Computed values

r2SCAN with semicore states run on InGaZnO₄ (amorphous, quench rate = 270 K/ps), O atom (bonded to 1 In, 1 Ga and 1 Zn at 1.83 to 2.18 Å), quenched sample no. 7, free of defects (remark: such values missed their lab check; a learned potential made the glass) finished: ¹⁷O C_Q = -3.67 MHz
HSE06 on r2SCAN geometries run on amorphous In-Ga-Zn-O (In:Ga:Zn = 1:4:1), O atom (bonded to 1 In, 1 Ga and 1 Zn; 2.84 Å from the defect) at an O vacancy holding one H (charge +1; as H on metal; the missing O was bonded to 1 In and 2 Ga; nearest metals Zn at 2.0 Å, In at 2.3 Å, Ga at 2.7 Å, Ga at 3.1 Å and Ga at 3.4 Å) (remark: such values missed their lab check; a learned potential made the glass; includes a lasting rearrangement of the glass; the sign means little, as η is near 1) finished: ¹⁷O C_Q = 4.77 MHz
LAK on r2SCAN geometries run on amorphous In-Ga-Zn-O (In:Ga:Zn = 2:1:1), O atom (bonded to 2 In and 1 Ga at 1.85 to 2.09 Å), quenched sample no. 7, free of defects (remark: such values missed their lab check; a learned potential made the glass) finished: ¹⁷O C_Q = 4.31 MHz
r2SCAN with semicore states run on amorphous In-Ga-Zn-O (In:Ga:Zn = 1:1:2), O atom (bonded to 1 In and 3 Zn at 1.92 to 2.34 Å), quenched sample no. 5, free of defects (remark: such values missed their lab check; a learned potential made the glass) finished: ¹⁷O C_Q = 3.38 MHz
HSE06 on r2SCAN geometries run on amorphous In-Ga-Zn-O (In:Ga:Zn = 1:3:2), O atom (bonded to 1 In, 1 Ga and 2 Zn; 2.90 Å from the defect) at an O vacancy (charge 0; the missing O was bonded to 1 In, 1 Ga and 1 Zn; nearest metals Zn at 1.5 Å, Ga at 1.6 Å, In at 2.5 Å, Ga at 3.1 Å and Ga at 3.1 Å) (remark: such values missed their lab check; a learned potential made the glass) finished: ¹⁷O C_Q = -2.57 MHz
LAK on r2SCAN geometries run on amorphous In-Ga-Zn oxide (In:Ga:Zn = 1:2:1), O atom (bonded to 1 In, 1 Ga and 1 Zn; 2.21 Å from the defect) at an O vacancy (charge +2; the missing O was bonded to 1 In and 2 Ga; nearest metals Ga at 2.0 Å, In at 2.4 Å, Ga at 2.6 Å, Zn at 2.6 Å and In at 3.2 Å) (remark: such values missed their lab check; a learned potential made the glass; includes a lasting rearrangement of the glass) finished: ¹⁷O C_Q = 5.61 MHz
LAK on r2SCAN geometries run on amorphous In-Ga-Zn-O (In:Ga:Zn = 4:1:1), O atom (bonded to 3 In; 2.58 Å from the defect) at interstitial H (charge +1; as a hydroxyl; nearest metals In at 2.6 Å, In at 2.6 Å, In at 2.7 Å, In at 3.2 Å and In at 3.5 Å) (remark: such values missed their lab check; a learned potential made the glass; the structure isn't a minimum in HSE06) finished: ¹⁷O C_Q = 4.02 MHz
LAK on r2SCAN geometries run on amorphous In-Ga-Zn-O (In:Ga:Zn = 10:1:1), O atom (bonded to 3 In and 1 Zn; to 2 In and 1 Zn without the defect; 2.65 Å from the defect) at interstitial H (charge -1; as H on metal; nearest metals Zn at 1.8 Å, In at 2.0 Å, In at 2.1 Å, Zn at 3.2 Å and In at 3.3 Å) (remark: such values missed their lab check; a learned potential made the glass; usually not the lowest form at this charge) finished: ¹⁷O C_Q = 2.22 MHz
LAK on r2SCAN geometries run on amorphous In-Zn mixed oxide with a molar In-to-Zn ratio of 1:3, O atom (bonded to 2 In and 2 Zn; 2.88 Å from the defect) at an O vacancy holding one H (charge +1; as H on metal; the missing O was bonded to 1 In and 3 Zn; nearest metals Zn at 1.9 Å, Zn at 1.9 Å, Zn at 2.5 Å, In at 2.7 Å and In at 3.3 Å) (remark: such values missed their lab check; a learned potential made the glass; the structure isn't a minimum in HSE06) finished: ¹⁷O C_Q = 1.71 MHz
r²SCAN run on amorphous In-Ga-Zn-O (In:Ga:Zn = 5:1:3), O atom (bonded to 1 In, 1 Ga and 1 Zn; 2.62 Å from the defect) at an O vacancy holding one H (charge -1; as H on metal; the missing O was bonded to 2 In, 1 Ga and 1 Zn; nearest metals Ga at 2.0 Å, In at 2.2 Å, In at 2.2 Å, Zn at 2.3 Å and In at 3.4 Å) (remark: such values missed their lab check; a learned potential made the glass; it may ionize in a larger cell; metals trap two of the electrons, and in HSE06 such forms are almost never as stable as charge +1) finished: ¹⁷O C_Q = 5.05 MHz, EFG asymmetry parameter η = 0.30
r²SCAN run on amorphous In-Ga-Zn-O (In:Ga:Zn = 4:2:3), O atom (bonded to 2 In, 2 Ga and 1 Zn at 1.83 to 2.57 Å), quenched sample no. 5, free of defects (remark: such values missed their lab check; a learned potential made the glass) finished: ¹⁷O C_Q = -2.49 MHz, EFG asymmetry parameter η = 0.55
HSE06 on r2SCAN geometries run on amorphous In-Ga-Zn-O (In:Ga:Zn = 3:1:2), O atom (bonded to 1 In, 1 Ga and 1 Zn; 3.05 Å from the defect) at an O vacancy (charge 0; the missing O was bonded to 1 In and 3 Zn; nearest metals In at 1.7 Å, Zn at 2.0 Å, Zn at 2.3 Å, Zn at 2.5 Å and Zn at 3.4 Å) (remark: such values missed their lab check; a learned potential made the glass; it may ionize in a larger cell) finished: ¹⁷O C_Q = 5.43 MHz
HSE06 on r2SCAN geometries run on amorphous In-Ga-Zn-O (In:Ga:Zn = 2:2:1), O atom (bonded to 3 In and 1 Zn at 1.98 to 2.27 Å), quenched sample no. 5, free of defects (remark: such values missed their lab check; a learned potential made the glass) finished: ¹⁷O C_Q = 1.22 MHz
HSE06 on r2SCAN geometries run on amorphous In-Ga-Zn-O (In:Ga:Zn = 5:1:6), O atom (bonded to 1 Ga and 3 Zn; 2.92 Å from the defect) at interstitial H (charge +1; as a hydroxyl; nearest metals Zn at 2.6 Å, Zn at 2.6 Å, In at 2.6 Å, Zn at 2.8 Å and Zn at 2.8 Å) (remark: such values missed their lab check; a learned potential made the glass; includes a lasting rearrangement of the glass) finished: ¹⁷O C_Q = -2.87 MHz